r²SCAN+rVV10 gives the reaction Si-O + HBr → Si-Br + H-O of one molecule with one Si-O bond in vitreous MgSiO3 (at one 1.73 Å bond picked as typical, with the attacked Si bonded to 4 O, and the leaving O to 2 Si and 1 Mg at angles of 120° and 132° to the bond, before the molecule comes) (remark: a learned potential made the glass) an attacked-Si Bader charge of 3.22 e and a Bader effective charge of the departing O atom of -1.65 e.
r²SCAN+rVV10 gives the reaction Si-H + HCl → Si-Cl + H2 of one molecule with one Si-H bond in hydrogenated amorphous silicon, with 10% H (modelled as H12Si108) (at one 1.49 Å bond picked for a low transition state, with the attacked Si bonded to H at 1.49, Si at 2.40, Si at 2.44 and Si at 2.47 Å, and the leaving H to 1 Si, in the product) (remark: a learned potential made the glass) an attacked-Si Bader charge of 0.57 e and a Bader charge q of the Cl from the incoming molecule of -0.75 e.
r²SCAN+rVV10 gives the reaction Si-O + NH3 → Si-NH2 + H-O of one molecule with one Si-O bond in vitreous La2Si2O7 (at one 1.71 Å bond picked as typical, with the attacked Si bonded to 4 O, and the leaving O to 2 Si and 1 La at angles of 88° and 127° to the bond, at the transition state) (remark: a learned potential made the glass; other bonds change too; the highest of 2 saddles; a higher saddle may lie on the way) an attacked-Si Bader charge of 3.16 e, a Bader effective charge of the departing O atom of -1.42 e, a Bader charge q of the N from the incoming molecule of -1.63 e and a net Bader charge on the transferring H of 0.60 e.
r²SCAN+rVV10 predicts that the reaction Si-O + H2S → Si-SH + H-O of one molecule with one Si-O bond in vitreous HfSiO4 (at one 1.63 Å bond picked for a low transition state, with the attacked Si bonded to 4 O, and the leaving O to 1 Si and 1 Hf at an angle of 121° to the bond, in the product) (remark: a learned potential made the glass; other bonds change too) has an attacked-Si Bader charge of 3.13 e, a Bader effective charge of the departing O atom of -1.27 e, a Bader charge q of the S from the incoming molecule of -0.78 e and a net Bader charge on the transferring H of 0.66 e.
r²SCAN+rVV10 gives the reaction Si-O + H2S → Si-SH + H-O of one molecule with one Si-O bond in amorphous SiOCN with 11% H (modelled as Si40O40N18C10H14) (at one 1.62 Å bond picked as typical, with the attacked Si bonded to 3 O and 1 N, and the leaving O to 2 Si at an angle of 120° to the bond, at the transition state) (remark: the glass is a bond-switching model; the attacked bond doesn't fully break) an attacked-Si Bader charge of 3.14 e, a Bader effective charge of the departing O atom of -1.57 e, a Bader charge q of the S from the incoming molecule of -0.56 e and a net Bader charge on the transferring H of 0.66 e.
r²SCAN+rVV10 predicts that the reaction Si-O + H2S → Si-SH + H-O of one molecule with one Si-O bond in organosilicate glass (SiCOH) with CH2 as a quarter of its bridges (modelled as Si32C16O48H32) (at one 1.63 Å bond picked as typical, with the attacked Si bonded to 4 O, and the leaving O to 2 Si at an angle of 144° to the bond, in the product) (remark: the glass is a bond-switching model) has an attacked-Si Bader charge of 3.15 e, a Bader effective charge of the departing O atom of -1.44 e, a Bader charge q of the S from the incoming molecule of -0.63 e and a net Bader charge on the transferring H of 0.64 e.
r²SCAN+rVV10 gives the reaction Si-O + HCl → Si-Cl + H-O of one molecule with one Si-O bond in SiO2 (amorphous, densified) (at one 1.62 Å bond picked as typical, with the attacked Si bonded to 4 O, and the leaving O to 2 Si at an angle of 137° to the bond, at the transition state) (remark: the glass is a bond-switching model; the highest of 2 saddles) an attacked-Si Bader charge of 3.21 e, a Bader effective charge of the departing O atom of -1.51 e, a Bader charge q of the Cl from the incoming molecule of -0.74 e and a net Bader charge on the transferring H of 0.67 e.